DFT results

| Formula | Space group | Theory | Result |
|---|---|---|---|
| Sr4GeP4 | P-43n | r²SCAN+rVV10 | atomic volume 27.0 A^3/atom |
| Zn2GeSiP4 | I-4 | G0W0@r²SCAN | G0W0 Fermi surface complexity factor for electrons 1.6; me* (G0W0, lightest direction) 0.44 m0; electron effective mass m* from one-shot GW along the axis of largest mass 0.98 m0; assured electron complexity factor (G0W0) 1.6; assured electron DOS mass mde from one-shot GW 0.97 m0 |
| Au2InGa2 | P63/mmc | r²SCAN+rVV10, from the Fermi surface | average plasma frequency 6.54 eV |
| Cu2MgSiTeSe3 | Cm | r²SCAN, of the electrons alone, at long wavelengths | Δn 0.164; index of refraction 2.782 |